Calculated properties

tetragonal scheelite BVO in No. 88; r2SCANh; calculated band gap: 3.17 eV
MgHfN2 in No. 141; evGW0; calculated band gap: 2.01 eV
K2S3 in Cmc21; HSE06; calculated band gap: 2.37 eV
CuGa3As2Se2 in No. 115; DD-r2SCANH with spin-orbit coupling; calculated band gap: 0.83 eV